Simulation summary

According to rev-vdW-DF2, the reaction of MoF5(g) with 5/6 B2H6(g) to give Mo(s), 5/3 BF3(g) and 5/2 H2(g) (remark: this method missed its lab check, putting depositions too far uphill) has a reaction energy without zero-point or thermal corrections of -4.59 eV, a free energy of reaction, ΔGr, at 200 °C and a partial pressure of 1 bar for each gas of -5.95 eV, a free energy of reaction, ΔGr, at 300 °C and a partial pressure of 1 bar for each gas of -6.18 eV and a free energy of reaction, ΔGr, at 400 °C and a partial pressure of 1 bar for each gas of -6.42 eV.